First-principles data

Compound; System; Functional; Remark; Result
In in place of one Al atom in the top plane of the Al-terminated Al3Ta(110) surface; -; BEEF-vdW on rescaled rev-vdW-DF2 geometries; the same calculation in rev-vdW-DF2 missed its lab check on pure metals; "E_subst for In replacing Al, with μ(In) = E(InH3, gas) − (3/2)E(H2, gas) and μ(Al) = E(solid Al) per atom -1.83 eV; seg. energy (ref. like site at depth 5.3 Å, negative favors this site) -1.09 eV"
the aqueous cleavage of the Si-F bond of Si(OSiH3)3-F (a cluster model of fluorinated SiO2) by water (helped by HF); 3 further explicit waters, etchant at 1 mol/L, associative path; ωB97M-V/SMD//B3LYP-D4; this method missed its lab check; "gas-phase electronic energy term in the Gibbs free energy barrier ΔG‡ at 25 °C 11.4 kJ/mol; implicit solvation term in ΔG‡ (25 °C) -8.6 kJ/mol; zero-point energy contribution to the Gibbs free energy of activation at 25 °C 12.5 kJ/mol; thermal enthalpy term ΔH‡_therm of the Gibbs energy of activation at 25 °C -6.1 kJ/mol; entropy term (-TΔS) of the free energy barrier at 25 °C 72.0 kJ/mol"
one Ni atom on defect-free freestanding single-layer GaS; -; rev-vdW-DF2 on r²SCAN+rVV10 geometries; not checked against measurements; out-of-plane migration barrier through the layer, starting at the deepest site 1.60 eV
zero-bias junction of FE HfO2(001) (Pca2_1) with Mo-terminated MoN(0001) on both sides; sharp-interface monodomain model, 8 cation planes, MoN (NiAs prototype) strained to the film's in-plane cell, cubic fluorite reference for P; r²SCAN+rVV10; "not checked against measurements; the electrode is strained by up to 5.7%"; normalized out-of-plane polarization P/P_bulk in the middle of the film 108 %
WF3/W(110); -; RPBE//rev-vdW-DF2; the same calculation in rev-vdW-DF2 missed its lab check on binding energies; "harmonic ΔG_ads at 200 °C, 10 Pa -2.78 eV; harmonic ΔG_ads at 300 °C, 10 Pa -2.49 eV; harmonic ΔG_ads at 400 °C, 10 Pa -2.21 eV"
initially bare bixbyite In2O3(111), after adsorbing 6.8 HCl per nm²; 1.78 nm² cell; r²SCAN+rVV10; a rebuilt layer, which a real surface needn't reach; "Q_Bader (mean) of added H bound to 1 O 0.61 e; average H–O distance for added H with 1 bonded O neighbours 0.980 angstrom"
amorphous SiO2 with 4.1 OH per nm²; "reaction O-H* + Ru(EtCp)2 → O-Ru(EtCp)* + EtCpH (Ru(EtCp)2 = bis(ethylcyclopentadienyl)ruthenium) at a full inhibitor layer of (3-aminopropyl)triethoxysilane (bound by APTES + H* → SiC7H18NO2* + C2H6O; 1.4 per nm²), 1.45 nm² cell, gas at 10 Pa"; transition-state theory on r²SCAN+rVV10; "not checked against measurements; an unconfirmed saddle; one patch of a glass that a learned potential made; the slab has a lower form; with estimated vibrations"; "Arrhenius activation energy at 250 °C, relative to the adsorbed state 2.70 eV; log10 of the pre-exponential factor for the reaction from the adsorbed state in s⁻¹ at 250 °C 11.1; decadic logarithm of the rate coefficient in s⁻¹ for reaction out of the adsorbed state at 250 °C -14.9; log10(k_rev/s⁻¹) at 250 °C 6.4; log10 of the fraction of impinging molecules that react at 250 °C -25.9"
β-Si3N4(0001) bearing 6.0 NH2 groups and 6.0 NH groups per nm²; "reaction N-WCl4* + NH3 → N-WCl3(NH2)* + HCl (co-reactant's ligand exchange; following N-H* + WCl5 → N-WCl4* + HCl; the grafted W is bonded to one N of the surface; one surface proton has also moved), 1.50 nm² slab cell"; r²SCAN+rVV10; not checked against measurements; "E_ads of the unreacted molecule (negative = bound) -0.99 eV; reaction energy ΔE, separated reactants → separated products 0.74 eV; reaction energy ΔE, separated reactants → separated products, at the most favorable site found 0.59 eV; reaction energy from separated reactants to adsorbed products, before desorption 0.07 eV; desorption energy of the gas-phase product 0.67 eV"
Langmuir–Hinshelwood step AlH3Cl* + IrCl2* → AlH2Cl* + IrHCl2* on Ir(111); -; harmonic transition-state theory on r²SCAN+rVV10//rev-vdW-DF2; "the same calculation in rev-vdW-DF2 missed its lab check on barriers; a bond is so stretched that an adsorbate may be little more than its pieces; the barrier may be far too high, as the path may not begin at the reactant's lowest pose; only an estimate, as no saddle converged"; "log₁₀(k1/s⁻¹), forward step, per site with θ = 1 for each adsorbed reactant, T = 200 °C 7.3; log₁₀(k1/s⁻¹), forward step, per site with θ = 1 for each adsorbed reactant, T = 300 °C 8.2; log₁₀(k1/s⁻¹), forward step, per site with θ = 1 for each adsorbed reactant, T = 400 °C 8.8; log10(k_rev/s⁻¹) at 300 °C, per site at unit coverages 8.1"
bare TiN(100) surface; "bis(ethylbenzene)molybdenum adsorbed on a full inhibitor layer of acetylacetone (enol) (bound by Hacac → C5H7O2* + ½ H2; 3.4 per nm²), less one molecule per cell,, lateral cell area 1.78 nm², under 10 Pa of gas"; transition-state theory on r²SCAN+rVV10; "not checked against measurements; its electronic state is in doubt; with estimated vibrations"; log10 of the fractional coverage of physisorbed or chemisorbed intact molecules in equilibrium with the gas at 250 °C, not counting reactions -8.3
gaseous NH2OH; name: hydroxylamine; B2GP-PLYP-D3(BJ)//ωB97X-D3(BJ); "not checked against measurements; the ion is at best metastable"; "AEA (anion consists of loosely bound fragments) -0.01 eV; vertical detachment energy (VDE) of the anion as a loosely bound fragment complex 2.71 eV"
monoclinic hafnium(IV) oxide; Cu(Hf), spin state with total moment 2 μB for defect charge -1 and 1 μB for defect charge -2, metastable form of the defect at charge -2; r2SCAN; "the spin is unsure; this method missed its lab check"; "transition level ε(-2/-1) measured from the VBM 1.54 eV; transition level ε(-2/-1) measured down from the CBM 3.04 eV"
bilayer of H-MoSTe (S-Mo-Te from the bottom) on MoSe2 midway between AbA BcB and AbA CaC stacking; stacking order: bottom → top, anions: uppercase, in-plane lattices: strained to match; optB86b-vdW; "not checked against measurements; sensitive to the choice of valence shells"; "total energy minus that of the AbA BcB stacking sequence 22.45 meV per unit cell; interlayer distance between facing atomic planes 3.159 angstrom"
bare silicon (001) surface with a 2×1 reconstruction; band of the symmetric Ge-H stretch of GeH3 bonded to Ge (one mode per cell) at the reacting site after the step GeH4(g) → GeH3* + H* (at neighbouring atoms of two dimers in one row (bare Si and bare Ge)), lateral cell size 2.4 nm²; rev-vdW-DF2; the product may have lower forms; mean bond distance of the stretching bonds 1.541 angstrom
amorphous oxide with a metal composition of In:Ga:Zn = 10:1:1; "O atom (bonded to 4 In; 2.97 Å from the defect) at an O vacancy holding one H (charge +1; as H on metal; the missing O was bonded to 4 In; nearest metals In at 2.1 Å, In at 2.2 Å, In at 2.3 Å, In at 2.6 Å and In at 3.5 Å)"; r2SCAN; "such values missed their lab check; a learned potential made the glass"; "C_Q (e²qQ/h) of ¹⁷O 2.08 MHz; EFG asymmetry parameter η 0.88"
hydroxylated m-ZrO2(-111), bridging OH coverage 4.5 nm⁻²; "reaction C3H9Si* + H2O → C3H10OSi + H* at a full inhibitor layer of (dimethylamino)trimethylsilane (bound by SiMe3(NMe2) + H* → SiC3H9* + C2H7N; 3.0 per nm²), lateral cell area 1.33 nm², under 10 Pa of gas"; transition-state theory on r²SCAN+rVV10; "this method missed its lab check on layers' densities and losses; a lower path may exist; with estimated vibrations"; "log10(r_net / s⁻¹) per site at 150 °C, competing reactions neglected -5.6; log10(r_net / s⁻¹) per site at 250 °C, competing reactions neglected -4.5; log10(r_net / s⁻¹) per site at 350 °C, competing reactions neglected -3.8; log10(r_net / s⁻¹) per site at 450 °C, competing reactions neglected -3.3"